{"formula": "InGaAlSb3", "sg": "Imm2", "case": "(100) surface, 6.7 Å film", "xc": "GGA-PBEsol", "remark": "doubtful", "work function φ [eV]": 4.65}
{"formula": "MoPt2-type VNi2 (100) surface", "case": "3.7-Å-thick slab", "xc": "GGA-PBEsol", "work function φ [eV]": 4.60}